Calculated properties

crystal, symmetry, method, result
cubic Co2Mg3Si, Fd-3m, hybrid DFT (HSE06), theoretical energy band gap 0.00 eV
triclinic C12H11BrO4, P-1, r2SCAN+rVV10, bulk modulus 14 GPa
tetragonal ZnNb2Ti, P4/mmm, DFT (r2SCAN), 3d orbital population per Ti atom (occupied states) 2.9; occupied Ti 3d band centre relative to EF -1.38 eV; 4d orbital population per Nb atom (occupied states) 4.6; occupied Nb 4d band centre relative to EF -1.80 eV; 3d orbital population per Zn atom (occupied states) 9.9; occupied Zn 3d band centre relative to EF -7.05 eV
orthorhombic Rh3NiV2, Cmmm, DFT (r2SCAN), m(V) 0.82 μ_B; m(Ni) -0.30 μ_B